Calculated properties

1. hydroxylated monoclinic HfO2(-111), with 2.3 terminal OH and 2.3 bridging OH per nm², surface Hf atom (bonded to 6 O, and to O of the adsorbate; 1.9 Å below the adsorbate-free surface's top heavy atom) beside intact adsorbed N2O, coverage 0.76 per nm²: r2SCAN ΔSCF on r2SCAN+rVV10 geometries (remark: its lab check passed, but had no case like this; its calibration, in a metal, may not carry over; less sure for a transition metal in a compound) Hf 4f7/2 XPS binding energy referred to the vacuum level of the surface before adsorption and calibrated to a single measured peak 21.54 eV